Calculated properties

compound & system & method & remark & initial-state O 1s core-level binding energy shift relative to the O average in the defect-free film [eV] & initial-state ΔBE(O 1s) vs. the same atom without the defect [eV] \\
\hline
amorphous InGaZnO$_4$ & O atom (bonded to 3 In and 1 Ga; 2.85 Å from the defect) at interstitial H (charge -1; as a hydroxyl; nearest metals Ga at 2.6 Å, Zn at 2.6 Å, Zn at 2.8 Å, In at 2.9 Å and In at 3.1 Å) & DFT-r2SCAN & not checked against measurements; a learned potential made the glass; metals trap two of the electrons, and in HSE06 such forms are almost never as stable as charge +1; without the cell's charged background, about 0.2 eV higher per unit of positive charge; with the core hole its sign may differ & 0.01 & 0.12 \\